First-principles data

PBEsol ΔSCF on r²SCAN+rVV10 geometries predicts that a C atom (in CH3; bonded to 3 H, and to Al of the surface) of reacted AlMe3 (split into C2H6Al (on Al and N) and CH3 (on Al)) on clean AlN(10-10) (adsorbate coverage of 1.08 per nm²) (remark: not checked against measurements; other products may be lower) has a core-level C 1s binding-energy shift (relative to C bonded to 3 H and Al in gaseous AlMe3) of -1.65 eV.